DFT results

crystal & system & functional & remark & indium-115 quadrupolar coupling C_Q [MHz] \\
\hline
low-density a-InGaZnO4 model with ρ = 5.53 g·cm⁻³ & In atom (bonded to 4 O; to 5 O without the defect; 2.64 Å from the defect) at an O vacancy holding one H (charge +1; as H on metal; the missing O was bonded to 3 In and 1 Ga; nearest metals Ga at 1.9 Å, In at 2.2 Å, In at 2.4 Å, In at 2.6 Å and Zn at 3.3 Å) & HSE06 on r2SCAN geometries & such values missed their lab check, which had only other elements; a learned potential made the glass; includes a lasting rearrangement of the glass; the sign means little, as η is near 1 & -196 \\